DFT results

rock salt HfC in Fm-3m, #225, (110) facet, 11.5 Å slab by PW91 => vacuum work function 3.71 eV [lab value: HfC (Fm-3m): work function 3.47 eV (298 K)]
Co4SiGe in P21/m, (010) surface, 3.7 Å film by DFT (LDA) => vacuum work function 4.63 eV
RuRhCoAl3 in Amm2, (010) surface, 10.3 Å film by DFT-PBEsol => vacuum work function 4.84 eV
MoZrP2 in P-6m2, #187, (11-20) facet, 6.6 Å slab by DFT-PBEsol => vacuum work function 3.95 eV
Al5InN6 in C2/m, (010) surface, 4.4 Å film by DFT-r2SCAN => vacuum work function 4.38 eV
Ga6WTi in C2/m, #12, (010) facet, 9.5 Å slab by DFT-r2SCAN => vacuum work function 4.48 eV
TaGe2 in P6222, (0001) surface, 11.2 Å film by DFT-PBEsol => vacuum work function 4.40 eV
Sr2N in R-3m, (11-20) surface, 3.8 Å film by DFT-PBE => vacuum work function 1.36 eV
BiPt2Y2Sb in R3m, #160, (11-20) facet, 9.4 Å slab by DFT-PBE => vacuum work function 3.59 eV
Co2Mg in P63/mmc, #194, (10-10) facet, 4.1 Å slab by DFT-PBEsol => vacuum work function 3.85 eV
Al2InN3 in P-3m1, (10-10) surface, 13.1 Å film by revTPSS => vacuum work function 4.46 eV
CoNiSi2 in P21, (001) surface, 8.8 Å film by DFT-PBEsol => vacuum work function 4.77 eV